{"formula": "Na2PtSe2", "sg": "Cmc21", "xc": "HSE06+D3", "formation energy [eV per atom]": -0.97}